Co1 Hf1 Ir1 Sc1 (space group #216) by r2SCAN -> NN Hf–Co separation 2.78 Å, NN Sc–Co separation 2.78 Å, NN Sc–Ir separation 2.78 Å